First-principles data

amorphous In-Ga-Zn oxide (In:Ga:Zn = 5:1:6), O atom (neighbours Zn at 1.90 Å (which has 3 O), Zn at 1.90 Å (4 O), In at 2.06 Å (6 O); 3.2 Å from the defect) at an O vacancy with one H 3.2 Å away (charge -1; as H on metal; the missing O was bonded to 1 In, 1 Ga and 1 Zn; the metals nearest to the vacant site are In at 1.7 Å, In at 2.0 Å, In at 2.3 Å, Zn at 2.3 Å and Zn at 3.7 Å) | HSE06 on r2SCAN geometries (remark: such values missed their lab check; a learned potential made the glass; the structure isn't a minimum in HSE06; metals trap two of the electrons, and in HSE06 such forms are almost never as stable as charge +1) | ¹⁷O NMR quadrupolar coupling parameter C_Q: 4.58 MHz | quadrupolar asymmetry: 0.55
non-crystalline In-Zn oxide of metal composition In:Zn = 1:1, O atom (bonded to 1 In and 3 Zn; 3.88 Å from the defect) at an O vacancy with one H 3.6 Å away (charge -1; as H on metal; the missing O was bonded to 1 In and 3 Zn; the metals nearest to the vacant site are In at 2.0 Å, Zn at 2.1 Å, In at 2.4 Å, In at 2.6 Å and Zn at 3.1 Å) | HSE06 on r2SCAN geometries (remark: such values missed their lab check; a learned potential made the glass; it may ionize in a larger cell; metals trap two of the electrons, and in HSE06 such forms are almost never as stable as charge +1) | ¹⁷O NMR quadrupolar coupling parameter C_Q: 1.67 MHz
amorphous multicomponent oxide with In, Ga and Zn cations in a mole ratio of 1:4:1, O atom (bonded to 1 In and 2 Ga at 1.82 to 2.18 Å), non-defective cell, melt-quench realization 8 | HSE06 on r2SCAN geometries (remark: such values missed their lab check; a learned potential made the glass) | ¹⁷O NMR quadrupolar coupling parameter C_Q: 5.38 MHz
amorphous In-Ga-Zn oxide (In:Ga:Zn = 3:1:2), O atom (bonded to 1 Ga and 2 Zn; 3.64 Å from the defect) at interstitial H (charge -1; as a hydroxyl; nearest metals Ga at 2.6 Å, In at 2.7 Å, In at 2.7 Å, Zn at 2.8 Å and Zn at 2.8 Å) | LAK on r2SCAN geometries (remark: such values missed their lab check; a learned potential made the glass; metals trap two of the electrons, and in HSE06 such forms are almost never as stable as charge +1; includes a lasting rearrangement of the glass) | ¹⁷O NMR quadrupolar coupling parameter C_Q: 4.45 MHz